Within r²SCAN, Na3CoH6 (sodium cobalt hydride) (Fm-3m, No. 225) is found to have a formation energy of -0.3 eV per atom.